Computed values

1. Ca3GeN3 in R-3, C substituting for N, 1 in 12: GGA-PBEsol calculated widest gap near the Fermi level 0.579 eV, calculated gap between filled and empty levels 0.000 eV
2. radium cadmium phosphide RaCd2P2 in #164, (11-20) surface, 4.4 Å thick layer: BEEF-vdW ionization energy 4.06 eV
3. VCr2Mn3 intermetallic in #123, neutral Mn on the vanadium site, supercell of 24 atoms: GGA-PBEsol density of states within about 0.4 eV of the Fermi level 1.325 states/eV per atom, spin polarisation near the Fermi level 7.56 %, net spin moment of the cell 3.216 μB, largest spin moment on one atom 2.275 μB
4. Zr2TiGa2 intermetallic in #127, (1 0 1) surface, 5.0 Å thick layer: GGA-PBEsol work function 3.93 eV